With r2SCAN molecular dynamics, we obtain for the recoil ejection of AlF3 from the surface of (0001)-oriented fluorinated α-Al2O3 with a bridging-F coverage of 15.3 nm⁻² (AlF3 kicked as a unit along the outward surface normal, shared ligands included, bound by 3 Al-O and 3 F-Al bonds, Al 0.84 Å below the topmost atom, 1.37 nm² supercell, T = 0 K) (remark: not checked against measurements; may be off, as the trajectory didn't conserve energy well) an outward kinetic energy left to the AlF3 once it has escaped (estimated after a recoil of 6.572 eV) of 0.01 eV.